Calculated properties

We ran ωB97X-D3(BJ) on gaseous TeO2F2⁺ (doublet, cation of: difluorodioxotellurium) and found that its θ(O–Te–O) is 119 °.